DFT results

With r2SCAN+rVV10, we obtain for a parallel bilayer of GaSe-type AlS on HfS2 with its upper layer shifted 7/12 of the cell's long diagonal from AbC CaaC stacking (site letters ordered from the bottom, upper-case letters for anions, strained to a shared in-plane lattice, AbC AbbA configuration at 1/3) (remark: not checked against measurements) an energy relative to AbC AbbA stacking of 14.23 meV per unit cell, an interlayer distance between facing atomic planes of 3.236 Å and an out-of-plane potential difference (top minus bottom, in vacuum) of 39.8 mV.
Calculations on the etch step (*O)2Si(OH)2 + H2O(g) → (*O)Si(OH)3 + *OH (H2O breaking the Si-O back bond, with a neighbouring group of the surface as the proton's relay; once the site has reacted with 1 H2O) on amorphous Si2N2O with 1.7 × 10¹⁴ NH2/cm², 3.4 × 10¹⁴ OH/cm² and 3.4 × 10¹⁴ NH/cm² (scission of the 1.63 Å bond at the Si with starting Si-O bonds of 1.60, 1.63, 1.63 and 1.63 Å, in-plane cell area 1.18 nm²) with rev-vdW-DF2//r2SCAN+rVV10 (remark: not checked against measurements; its edge-sharing tetrahedra may be unusually reactive; one patch of a glass that a learned potential made; one site of one small amorphous model; the surface is metastable, as it has a lower form) yield an energy of reaction (infinitely separated reactants to product) of -0.44 eV.
With HSE06, we obtain for oxygen vacancy (V_O) close to the interface between amorphous HfO2 and amorphous SiO2 (2.0 angstroms inside the HfO2 (amorphous) from interface 1) (remark: one site in one model; the defect moves or rebonds away from this site; a lower structure may be missing; this method missed its lab check) a +2/0 CTL referenced to the VBM of amorphous HfO2 of 4.03 eV.
Calculations on an O vacancy near the interface of nitrided SiO2 on 4H-SiC(11-20) (5.3 Å into the amorphous SiO2 from interface 1, at a site bonded to 2 Si) with HSE06 (remark: one site in one model; one charge is only metastable; this method missed its lab check) yield an ε(+2/0) − E_VBM, 4H-SiC of -0.38 eV, an EC − ε(+2/0) of 4H-SiC of 3.51 eV, a +2/0 CTL referenced to the VBM of amorphous SiO2 of 2.18 eV, a separation between the amorphous SiO2 conduction-band edge and the +2/0 trap level, EC − Et of 5.29 eV, an ε(+1/0) − E_VBM, 4H-SiC of -0.88 eV and an EC − ε(+1/0) of 4H-SiC of 4.02 eV.
With LAK on r2SCAN geometries, we obtain for Se-substituted AlP (F-43m, P-site dopant fraction 6.25%, dopant concentration 1.5×10²¹ cm⁻³) (non-SOC calculation, ordered array of neutral impurities, host at its undoped r2SCAN lattice constants) (remark: not checked against measurements) a zone-folding-corrected Fermi velocity ratio vF(doped)/vF(undoped band) of 1.03, a Fermi-surface spectral weight of the unfolded band of 93 %, a Se contribution to the band at the Fermi level of 3.9 % and a Fermi-surface band character from the original atom on the dopant site, before substitution of 2.6 %.
With RPBE, we obtain for O at the (310)[001] Σ5 STGB of bcc W (solute coverage of 1.26 nm⁻²) (remark: the same calculation in r2SCAN missed its lab check) a segregation energy at the most stable site, relative to the most stable site in bulk W (negative = bound) of -2.52 eV.
With ωB97X-D3(BJ), we obtain for the prereaction complex for gas-phase formation of Sc(PH2)Cl2 and HCl from ScCl3 and PH3 by protonolysis (spin singlet) a S − ΣS(free reactants) at 298 K, 1 bar of -135.0 J/(mol K) and a Σq_Hirshfeld (atoms of reactant 1) of -0.32 e.
Calculations on Hf substituting for Si neighboring S substituting for O in quartz (O2Si) [No. 154] (charge -1, spin 1/2, about C1 symmetry, nucleus: O with 2 Si at 1.61 to 1.62 Å, 3.39 Å from the atom with the most spin) with HSE06 (remark: this charge is never the stable one) yield an integrated p spin density inside the atomic PAW sphere of 0.004 electrons.